First-principles data

Measurements on GeO2 (P42/mnm) find an optical gap of 5.35 eV (rutile, direct-allowed transition). G0W0@r²SCAN predicts that rutile GeO2 [P42/mnm] has a theoretical QP gap at the G0W0 level of 4.40 eV.